Simulation summary

DFT-r2SCAN gives a neutral S-on-Ge antisite (next to 2 S and 4 Se) in a sheet of Ge2TeSSe2 (36-atom cell, from the pure elements) a formation energy of 1.9 eV.
DFT-PBE gives a neutral Pt vacancy (VPt) (site 3 of 3) in Pt₃PdSi₂ (C222, #21) (relative to the pure elements, supercell of 24 atoms) a formation energy of 1.9 eV.
PET-OMAD-S (machine-learned potential) predicts that a neutral Mo-on-W antisite in WMoSe4 (C2/m) (24-atom cell, from the pure elements) (remark: doubtful: it includes the strain energy of another functional's geometry) has a formation energy of -0.4 eV.
PBE+D3(BJ) gives a neutral S vacancy (VS) in ordered WS₀.₅Se₁.₅ (P3m1, #156) (relative to the pure elements, supercell of 24 atoms) a formation energy of 3.8 eV.
MACE-MPA-0 (machine-learned potential) gives neutral Si on the Ge site (SiGe) in GeSiN₂O (P1, #1) (relative to the pure elements, supercell of 30 atoms) a formation energy of -2.7 eV.
LAK predicts that neutral Mg on the Rh site (MgRh) in ordered Mg₀.₅Zn₀.₅Rh₂O₄ (F4̄3m, #216) (relative to the pure elements, supercell of 28 atoms) (remark: doubtful: it includes the strain energy of another functional's geometry) has a formation energy of -3.9 eV.
DFT-PBEsol predicts that a neutral S self-interstitial (Sᵢ) in K₂Sb₂HfS₆ (P3̄, #147) (relative to the pure elements, supercell of 33 atoms) has a formation energy of 0.7 eV.
PET-MAD-S 1.6 (machine-learned potential) gives a neutral Nb-on-Ta antisite in TaNbO5 (Pmm2) (28-atom cell, from the pure elements) a formation energy of 0.7 eV.
DFT-PBE gives a neutral Mo vacancy (VMo) (site 1 of 2) in δ-MoN (P6₃mc, #186) (N-rich case, periodic cell with 32 atoms) a formation energy of 0.2 eV.
DFT-r2SCAN predicts that a neutral N vacancy (next to 2 In and 4 Sc) in YSc6InN8 (Cmmm) (32-atom cell, from the pure elements) (remark: doubtful: it includes the strain energy of another functional's geometry) has a formation energy of 2.9 eV.
DFT-PBE predicts that a neutral Te vacancy (7-fold site) in Cs2Te3 (Cc) (30-atom cell, Cs-rich) has a formation energy of -0.7 eV.
DFT-PBEsol predicts that a neutral Co-on-Al antisite (next to 6 Al and 4 Co) in HfCo4Al8 (C2/m) (26-atom cell, from the pure elements) has a formation energy of 0.5 eV.
PBE+D3 predicts that neutral Mg on the Al site (MgAl) in MgInAlO₄ (R3m, #160) (relative to the pure elements, supercell of 28 atoms) (remark: doubtful: it includes the strain energy of another functional's geometry) has a formation energy of 3.3 eV.
DFT-PBE predicts that a neutral C-on-Si antisite (site 2 of 2) in 4H-SiC (P63mc) (32-atom cell, C-rich) has a formation energy of 3.3 eV.
SCAN predicts that the neutral Li interstitial (Liᵢ) in Na₆Cl₅I (Cmmm, #65) (relative to the pure elements, supercell of 24 atoms) (remark: doubtful: it includes the strain energy of another functional's geometry) has a formation energy of 2.2 eV.
DFT-PBE gives a neutral H interstitial in matlockite (PbFCl) (P4/nmm) (24-atom cell, from the pure elements) a formation energy of 2.8 eV.
PET-OMat-S (machine-learned potential) predicts that a neutral Sb-on-As antisite (site 5 of 7) in SbAs7 (Pm) (64-atom cell, Sb-rich) (remark: doubtful: it includes the strain energy of another functional's geometry) has a formation energy of 0.4 eV.
DFT-PBE gives a neutral O vacancy (VO) (site 2 of 4) in CdZn₅O₆ (R3, #146) (relative to the pure elements, supercell of 24 atoms) (remark: doubtful: it includes the strain energy of another functional's geometry) a formation energy of 2.8 eV.
DFT-PBE predicts that a neutral Hf self-interstitial (Hfᵢ) in anatase HfO₂ (O-rich case, periodic cell with 30 atoms) (remark: doubtful) has a formation energy of 15.1 eV.
DFT-PBE gives a neutral Ga vacancy (VGa) in ordered In₀.₅Ga₀.₂₅Al₀.₂₅N (Pm, #6) (relative to the pure elements, supercell of 32 atoms) a formation energy of 7.1 eV.
rev-vdW-DF2 predicts that a neutral Se vacancy (VSe) (site 1 of 2) in ordered WS₀.₅SeTe₀.₅ (P3m1, #156) (relative to the pure elements, supercell of 24 atoms) has a formation energy of 3.0 eV.
PET-OMAD-S (machine-learned potential) predicts that neutral Ge on the Si site (GeSi) (site 1 of 2) in ordered Ge₀.₄Si₀.₆O₂ (C2, #5) (relative to the pure elements, supercell of 30 atoms) has a formation energy of 3.6 eV.
PET-OMat-S (machine-learned potential) predicts that a neutral Si vacancy (VSi) (10-fold site) in HfTa₂Si₆ (C222, #21) (relative to the pure elements, supercell of 36 atoms) has a formation energy of 1.8 eV.
MACE-MPA-0 (machine-learned potential) gives a neutral N self-interstitial (Nᵢ) in Ti₂CN (Pmm2, #25) (relative to the pure elements, supercell of 32 atoms) a formation energy of 0.2 eV.
DFT-r2SCAN gives a neutral N self-interstitial (Nᵢ) in In₄AlGaN₆ (Cm, #8) (relative to the pure elements, supercell of 36 atoms) (remark: doubtful: it includes the strain energy of another functional's geometry) a formation energy of 2.7 eV.
GFN1-xTB (tight binding) predicts that a neutral vacancy (VIr) in fcc Ir (relative to the pure elements, supercell of 27 atoms) has a formation energy of -0.5 eV. In experiments on Ir (Fm-3m), the vacancy formation energy is 1.97 eV.
DFT-PBEsol predicts that a neutral Sn vacancy (VSn) in TaSiCSn (Pmm2, #25) (relative to the pure elements, supercell of 32 atoms) (remark: doubtful: it includes the strain energy of another functional's geometry) has a formation energy of 0.6 eV.
DFT-PBEsol gives a neutral Ti vacancy in ilmenite-type ZnTiO3 (R-3) (40-atom cell, from the pure elements) a formation energy of 14.3 eV.
DFT-PBEsol predicts that a neutral N vacancy (next to 2 Ge and 1 Si) in Ge3Si3N8 (P-6) (28-atom cell, from the pure elements) (remark: doubtful: it includes the strain energy of another functional's geometry) has a formation energy of 3.2 eV.
DFT-PBEsol predicts that a neutral Na vacancy (VNa) in Na₂MnCoAs₂ (P4̄m2, #115) (relative to the pure elements, supercell of 24 atoms) (remark: doubtful) has a formation energy of 0.7 eV.
DFT-PBE gives a neutral P vacancy (VP) in ordered Ga₀.₅Al₀.₅P₀.₅Sb₀.₅ (R3m, #160) (relative to the pure elements, supercell of 28 atoms) a formation energy of 2.5 eV.
DFT-PBEsol gives a neutral Li-on-Sc antisite in LiCoSc2 (Fm-3m) (32-atom cell, from the pure elements) a formation energy of 1.1 eV.